Computed values

Pb3CdSSe3 (space group P4mm), +1% biaxial strain in the (001) plane by PET-OMat-S (machine-learned potential) -> E(ε) − E(0) 2.012 meV/atom, direction-averaged in-plane stress σip (positive for tension) 1.125 GPa